Calculated properties

## Na2NiO2 [Cmc2_1]
AM05 results
formation energy: -1.19 eV/atom

## RbTbNiS3 [Cmcm]
DFT-PBE results
formation energy: -1.53 eV/atom

## Ti6BSi2 [P-62m]
revPBE results
remark: doubtful: it includes the strain energy of another functional's geometry
formation energy: -0.65 eV/atom

## CuGaO2 [Cmmm]
DFT-PBE results
formation energy: -1.11 eV/atom

## CdSb4Te7 [P-3m1]
rVV10 results
formation energy: -0.15 eV/atom

## NbIr6Ge6 [P6/mmm]
DFT-r2SCAN results
remark: doubtful: it includes the strain energy of another functional's geometry
formation energy: -0.10 eV/atom

## Y2AsPSe8 [I-4m2]
SevenNet-l3i5 (machine-learned potential) results
formation energy: -0.73 eV/atom

## KLaSi4 [Pmmm]
DFT-PBE results
remark: doubtful: it includes the strain energy of another functional's geometry
formation energy: -0.22 eV/atom

## Mg2YVO6 [Cc]
r2SCAN+rVV10 results
remark: doubtful: it includes the strain energy of another functional's geometry
formation energy: -2.99 eV/atom

## WCu [R-3m]
SevenNet-0 (machine-learned potential) results
formation energy: 0.28 eV/atom

## Li3Co2AuO6 [C2/m]
DFT-PBEsol results
formation energy: -1.28 eV/atom

## GeScSbTe4 [R3m]
rVV10 results
formation energy: -0.28 eV/atom